DFT results

PET-OMat-S (machine-learned potential) run on YMn₄Si₂ (Cmmm, #65), neutral Mn_{Si} defect, 28-atom cell, chemical potentials of the pure elements finished: formation energy = 2.41 eV